We ran PET-OMAD-S (machine-learned potential) on the (100) surface of SnSiO4 [I-4] (7.9 Å film) and found that its surface energy is 0.39 J/m^2.
We ran GGA-PBEsol on the (112̄0) In₂AlSb₃ surface [P3m1] (4.5 Å film) and found that its surface energy is 0.41 J/m^2.
When the (001) surface of rutile VO2 [P42/mnm] (7.0 Å film) is calculated with GGA-PBEsol, the near-Fermi-level density of states (DOS, window half-width ≈ 0.2 eV) is 0.473 states/eV per atom, the DOS spin polarization near EF is 80.97 % and the maximum spin magnetic moment on a single atom is 0.679 μB.
When a sheet of PbTiCl₆ [R3] (2 layers) is calculated with HSE03 (remark: doubtful: the cells may differ in a second way, such as a distortion that only some of them made, so their differences needn't come from the stated change), the ionization potential (IP) is 8.33 eV.
When gamma-InSe [R3m] is calculated with r2SCAN+D3(BJ), the atomic volume is 29.6 Å^3/atom.
We ran RPBE on the (111) antifluorite Ir₂P surface (9.7 Å film) and found that its near-Fermi-level density of states (DOS, window half-width ≈ 0.2 eV) is 0.357 states/eV per atom.
We ran PET-MAD-S 1.6 (machine-learned potential) on the (010) surface of AgGaSSe [Cc] (8.2 Å film) and found that its surface energy is 0.40 J/m^2.
We ran GGA-PBEsol on the (001) Na₂SO₄-V surface (9.3 Å film) and found that its electron affinity (EA) is 2.14 eV.
When the (110) surface of zinc-blende AlP [F-43m] (11.6 Å film) is calculated with GGA-PBE, the calculated lowest direct bandgap is 1.686 eV. Experiment gives bulk AlP (F-43m) a smallest direct gap of 3.6 eV (298 K, at zone centre).
We ran r²SCAN on the (111) surface of antifluorite Na2S [Fm-3m] (11.3 Å film) and found that its average nearest-neighbor distance ⟨dNN⟩ is 2.807 Å, its slab thickness between the outermost nuclei is 9.262 Å and its minimum interatomic distance is 2.791 Å.
We ran GGA-PBEsol on a neutral missing Ge atom (v(Ge)) (site 1 of 5) in ordered Sn₀.₂₅Ge₀.₆₂₅Si₀.₁₂₅ [R3m] (32-atom cell) and found that its average outward displacement of the defect's nearest neighbors is -0.547 Å and its maximum displacement of a host atom from its unrelaxed position is 1.921 Å.
When the (112̄0) B₂NP surface [P3m1] (5.8 Å film) is calculated with HSE06@PBE, the calculated lowest direct bandgap is 1.838 eV.